At the r2SCAN level, (111) cleavage through a layer of substitutional Re on Cu sites in Cu (#225) (4.52 Re atoms/nm² (1 per 4 primitive surface cells), charge-neutral supercell, cleaved between atomic layers 2.06 Å apart) (remark: not checked against measurements) shows a relaxed W_sep (total for the two surfaces) of 3.43 J m-2.
At the PBEsol on rescaled r2SCAN geometries level, decohesion between adjacent (110) planes in Al3Sc (#221) (L12 structure, cut between atomic planes 1.44 Å apart, with Al and Sc outermost on one side and Al on the other) (remark: not checked against measurements) shows a relaxed cleavage energy (sum over both faces, 1×1 cell) of 3.26 J m-2, an unrelaxed cleavage energy (total for both faces) of 3.37 J m-2 and an ideal cleavage strength (rigid separation, estimated at the opening where the r2SCAN stress peaks) of 19.3 GPa.
According to PBEsol on rescaled r2SCAN geometries, cleavage on the (10-11) plane of Ru (P63/mmc) (cut between atomic planes 1.71 Å apart) (remark: not checked against measurements) has a relaxed cleavage energy (sum over both faces, 1×1 cell) of 6.73 J m-2, an unrelaxed cleavage energy (total for both faces) of 6.96 J m-2 and an ideal cleavage strength (rigid separation, estimated at the opening where the r2SCAN stress peaks) of 48.4 GPa.
At the PBEsol on rescaled r2SCAN geometries level, cleavage on the (110) plane of CaF2 (Fm-3m) (fluorite-type structure, cut between atomic planes 1.92 Å apart, with Ca and F outermost on both sides) (remark: not checked against measurements) shows a relaxed cleavage energy (sum over both faces, 1×1 cell) of 1.306 J m-2, an unrelaxed cleavage energy (total for both faces) of 1.567 J m-2 and an ideal cleavage strength (rigid separation, estimated at the opening where the r2SCAN stress peaks) of 11.2 GPa.
At the PBEsol on rescaled r2SCAN geometries level, decohesion between adjacent (001) planes in HfO2 (#14) (baddeleyite polymorph, lattice parameters a < b < c, monoclinic angle 100°, split between atomic planes spaced by 0.21 Å to give two oxygen-terminated surfaces) (remark: not checked against measurements) shows a relaxed cleavage energy (sum over both faces, 1×1 cell) of 3.43 J m-2, an unrelaxed cleavage energy (total for both faces) of 4.70 J m-2 and an ideal cleavage strength (rigid separation, estimated at the opening where the r2SCAN stress peaks) of 36.9 GPa.
At the PBEsol on rescaled r2SCAN geometries level, decohesion between adjacent (311) planes in MgO (#225) (cleaved between atomic layers 0.63 Å apart, one surface O-terminated and the other Mg-terminated) (remark: not checked against measurements; may depend on the slab's thickness) shows a relaxed cleavage energy (sum over both faces, 1×1 cell) of 6.85 J m-2 and an unrelaxed cleavage energy (total for both faces) of 7.53 J m-2.
At the PBEsol on rescaled r2SCAN geometries level, cleavage on the (100) plane of Ga2O3 (C2/m) (β-gallia-type structure, axes b < c < a, β = 104°, cut between atomic planes 1.83 Å apart, with O outermost on both sides) (remark: not checked against measurements) shows a relaxed cleavage energy (sum over both faces, 1×1 cell) of 1.197 J m-2, an unrelaxed cleavage energy (total for both faces) of 1.637 J m-2 and an ideal cleavage strength (rigid separation, estimated at the opening where the r2SCAN stress peaks) of 15.4 GPa.
According to r2SCAN, (111) cleavage through a layer of substitutional Rh on Al sites in Al (#225) (3.63 Rh atoms/nm² (1 per 4 primitive surface cells), charge-neutral supercell, cleaved between atomic layers 2.30 Å apart) (remark: not checked against measurements) has a relaxed W_sep (total for the two surfaces) of 1.943 J m-2.
At the r2SCAN+rVV10 on r2SCAN geometries level, decohesion between adjacent (111) planes in NaCl (#225) (cleaved between atomic layers 1.62 Å apart, one surface Na-terminated and the other Cl-terminated) (remark: not checked against measurements; may depend on the slab's thickness; may be of another magnetic state) shows a relaxed cleavage energy (sum over both faces, 1×1 cell) of 3.66 J m-2 and an unrelaxed cleavage energy (total for both faces) of 3.87 J m-2.
At the RPBE on rescaled r2SCAN geometries level, decohesion between adjacent (100) planes in NiSi (#62) (MnP-type structure, axes b < a < c, cut between atomic planes 0.87 Å apart, with Ni outermost on one side and Si on the other) (remark: not checked against measurements; may be of another magnetic state) shows a relaxed cleavage energy (sum over both faces, 1×1 cell) of 3.89 J m-2.
At the r2SCAN+rVV10 on rescaled PBEsol geometries level, cleavage through a sheet of Nb on Co sites in the (0001) plane of Co (P63/mmc) (4.78 Nb per nm² or 1 per 4 primitive cells of the plane, neutral cell, cut between atomic planes 1.98 Å apart) (remark: not checked against measurements) shows a relaxed W_sep (total for the two surfaces) of 4.92 J m-2.
According to r2SCAN+rVV10 on r2SCAN geometries, decohesion between adjacent (11-20) planes in AlN (#186) (hexagonal wurtzite, split between atomic layers originally 1.55 Å apart, Al and N in both surface layers) (remark: not checked against measurements) has a relaxed cleavage energy (sum over both faces, 1×1 cell) of 5.47 J m-2, an unrelaxed cleavage energy (total for both faces) of 6.41 J m-2 and an ideal cleavage strength (rigid separation, estimated at the opening where the r2SCAN stress peaks) of 46.7 GPa.
At the HSE06 on r2SCAN geometries level, cleavage on the (10-10) plane of GaN (P63mc) (wurtzite structure, cut between atomic planes 1.84 Å apart, with Ga and N outermost on both sides) (remark: not checked against measurements) shows a relaxed cleavage energy (sum over both faces, 1×1 cell) of 3.57 J m-2.
According to r2SCAN+rVV10 on r2SCAN geometries, decohesion between adjacent (10-10) planes in Al2O3 (#167) (corundum phase, O termination on both faces, interlayer spacing 1.15 Å at the cleavage plane) (remark: not checked against measurements; may depend on the slab's thickness) has a relaxed cleavage energy (sum over both faces, 1×1 cell) of 5.41 J m-2.
At the PBEsol on rescaled r2SCAN geometries level, decohesion between adjacent (111) planes in Si (#227) (cut across the 2.36 Å interlayer gap) (remark: not checked against measurements) shows a relaxed cleavage energy (sum over both faces, 1×1 cell) of 3.27 J m-2, an unrelaxed cleavage energy (total for both faces) of 3.32 J m-2 and an ideal cleavage strength (rigid separation, estimated at the opening where the r2SCAN stress peaks) of 21.4 GPa.
At the r2SCAN+rVV10 on r2SCAN geometries level, decohesion between adjacent (110) planes in BN (#216) (interlayer spacing 1.28 Å at the cut, mixed B/N termination on both faces) (remark: not checked against measurements) shows a relaxed cleavage energy (sum over both faces, 1×1 cell) of 6.52 J m-2, an unrelaxed cleavage energy (total for both faces) of 10.42 J m-2 and an ideal cleavage strength (rigid separation, estimated at the opening where the r2SCAN stress peaks) of 92.0 GPa.
According to PBEsol on rescaled r2SCAN geometries, decohesion between adjacent (001) planes in NbAl3 (#139) (D022 structure, cut between atomic planes 2.14 Å apart, with Al outermost on one side and Nb and Al on the other) (remark: not checked against measurements; may depend on the slab's thickness) has a relaxed cleavage energy (sum over both faces, 1×1 cell) of 4.50 J m-2.
According to RPBE on rescaled r2SCAN geometries, decohesion between adjacent (111) planes in Ir (#225) (cut across the 2.22 Å interlayer gap) (remark: not checked against measurements) has a relaxed cleavage energy (sum over both faces, 1×1 cell) of 4.16 J m-2, an unrelaxed cleavage energy (total for both faces) of 4.22 J m-2 and an ideal cleavage strength (rigid separation, estimated at the opening where the r2SCAN stress peaks) of 37.6 GPa.
At the r2SCAN+rVV10 on r2SCAN geometries level, cleavage on the (100) plane of RuSi (Pm-3m) (cut between atomic planes 1.46 Å apart, with Ru outermost on one side and Si on the other) (remark: not checked against measurements; r2SCAN probably overstates the clean faces' magnetism) shows a relaxed cleavage energy (sum over both faces, 1×1 cell) of 6.80 J m-2, an unrelaxed cleavage energy (total for both faces) of 7.35 J m-2 and an ideal cleavage strength (rigid separation, estimated at the opening where the r2SCAN stress peaks) of 44.1 GPa.
According to r2SCAN, cleavage on the (310) plane of NiAl (Pm-3m) (cut between atomic planes 0.90 Å apart, with Ni and Al outermost on both sides) (remark: not checked against measurements; r2SCAN probably overstates the clean faces' magnetism) has a relaxed cleavage energy (sum over both faces, 1×1 cell) of 4.74 J m-2, an unrelaxed cleavage energy (total for both faces) of 4.99 J m-2, a theoretical cohesive strength for rigid-block separation of 28.5 GPa, an opening δ at σ_max of 0.67 Å and a rigid W_sep per broken bond of 0.40 eV.
At the r2SCAN+rVV10 on r2SCAN geometries level, decohesion between adjacent (111) planes in RuAl (#221) (stepped fracture surface, lateral cell size 4.22 Å by 7.30 Å) (remark: not checked against measurements; r2SCAN probably overstates the clean faces' magnetism) shows a Griffith work of fracture after relaxation (both fracture surfaces together, lowest-energy structure identified by r2SCAN) of 6.25 J m-2.
According to PBEsol on rescaled r2SCAN geometries, decohesion between adjacent (100) planes in PbTe (#225) (interlayer spacing 3.27 Å at the cut, mixed Pb/Te termination on both faces) (remark: not checked against measurements) has a relaxed cleavage energy (sum over both faces, 1×1 cell) of 0.492 J m-2, an unrelaxed cleavage energy (total for both faces) of 0.580 J m-2 and an ideal cleavage strength (rigid separation, estimated at the opening where the r2SCAN stress peaks) of 4.62 GPa.
At the r2SCAN+rVV10 on r2SCAN geometries level, decohesion between adjacent (0001) planes in MoP (#187) (WC-type, cleaved between atomic layers 1.59 Å apart to give P- and Mo-terminated surfaces) (remark: not checked against measurements) shows a relaxed cleavage energy (sum over both faces, 1×1 cell) of 6.57 J m-2, an unrelaxed cleavage energy (total for both faces) of 6.99 J m-2 and an ideal cleavage strength (rigid separation, estimated at the opening where the r2SCAN stress peaks) of 49.6 GPa.
According to r2SCAN+rVV10 on r2SCAN geometries, decohesion between adjacent (111) planes in MoSi2 (#139) (C11b phase, cleavage between adjacent Si layers, interlayer spacing 0.37 Å) (remark: not checked against measurements) has a relaxed cleavage energy (sum over both faces, 1×1 cell) of 5.54 J m-2, an unrelaxed cleavage energy (total for both faces) of 5.90 J m-2 and an ideal cleavage strength (rigid separation, estimated at the opening where the r2SCAN stress peaks) of 39.5 GPa.
At the r2SCAN+rVV10 on r2SCAN geometries level, decohesion between adjacent (0001) planes in SiO2 (#152) (α-quartz prototype, cleavage plane between layers spaced by 0.54 Å, terminating species O on each side) (remark: not checked against measurements; may depend on the slab's thickness; the slab may have begun to change phase, so it may depend on the thickness) shows a relaxed cleavage energy (sum over both faces, 1×1 cell) of 1.422 J m-2.
According to RPBE on rescaled r2SCAN geometries, decohesion between adjacent (100) planes in PtAl2 (#225) (fluorite structure, cleaved between atomic planes 1.47 Å apart, one face Pt-terminated and the other Al-terminated) (remark: not checked against measurements) has a relaxed cleavage energy (sum over both faces, 1×1 cell) of 3.04 J m-2, an unrelaxed cleavage energy (total for both faces) of 3.18 J m-2 and an ideal cleavage strength (rigid separation, estimated at the opening where the r2SCAN stress peaks) of 19.4 GPa.
At the r2SCAN+rVV10 on r2SCAN geometries level, decohesion between adjacent (110) planes in ZrC (#225) (interlayer spacing 1.67 Å at the cut, mixed Zr/C termination on both faces) (remark: not checked against measurements) shows a relaxed cleavage energy (sum over both faces, 1×1 cell) of 7.47 J m-2, an unrelaxed cleavage energy (total for both faces) of 8.08 J m-2 and an ideal cleavage strength (rigid separation, estimated at the opening where the r2SCAN stress peaks) of 46.5 GPa.
According to HSE06 on r2SCAN geometries, decohesion between adjacent (10-10) planes in SiC (#186) (4H, initial layer spacing at the cut 0.89 Å, two (Si+C)-terminated surfaces) (remark: not checked against measurements) has a relaxed cleavage energy (sum over both faces, 1×1 cell) of 6.58 J m-2.